Task: estimate the r²SCAN result for MgY2ZrN4 in I-42m.
Answer: calculated band gap 2.3 eV

Q: What does HSE give for 9R-barium ruthenium trioxide (-1.6% [0001] uniaxial strain)?
A: The calculated band gap is 0.0 eV.